Q: What does r2SCAN+SOC give for p-type conduction in Ba₂CaP₂ (space group P2₁/c, No. 14)?
A: The Seebeck coefficient at 300 K (doping 1e+18 per cm³) is 676 μV/K, the Seebeck coefficient at 300 K (doping 1e+19 per cm³) is 478 μV/K, the Seebeck coefficient at 300 K (doping 1e+20 per cm³) is 281 μV/K and the Seebeck coefficient at 300 K (doping 1e+21 per cm³) is 97 μV/K.

Task: estimate the HSE06+SOC result for electrons in AgCuIn2S4 (space group I-42m).
Answer: Seebeck coefficient at 300 K (doping 1e+18 per cm³) -253 μV/K, Seebeck coefficient at 300 K (doping 1e+19 per cm³) -94 μV/K and Seebeck coefficient at 300 K (doping 1e+20 per cm³) -27 μV/K